| formula | symmetry | system | method | remark | result |
|---|---|---|---|---|---|
| m-ZrO2 | - | niobium-fluorine pair (Nb(Zr)–F(i)), charge -1, spin 1/2, about C1 symmetry, nucleus: Nb with 7 O at 1.97 to 2.39 Å, part of the defect and with the most spin | DD-PBE0 on HSE06 geometries | transition-metal guests' couplings missed their lab check; much of the isotropic part may be the PAW potential's error; the PAW potential put a test molecule's isotropic part far off; the orbital term is left out, and may be large | ⁹³Nb Fermi contact hyperfine coupling a_iso -183 MHz |
| monoclinic HfO2 | P21/c | Lu on Hf's site next to Nb on Hf's site, charge +1, spin 1/2, about C1 symmetry, nucleus: Nb with 7 O at 1.89 to 2.25 Å, part of the defect, 3.7 Å from the atom with the most spin | r2SCAN on HSE06 geometries | transition-metal guests' couplings missed their lab check; in a test radical the isotropic part was over 25% off the all-electron value | ⁹³Nb Fermi contact hyperfine coupling a_iso -2.45 MHz; dipolar ⁹³Nb hyperfine coupling T (A∥ = A_iso + 2T) 0.25 MHz |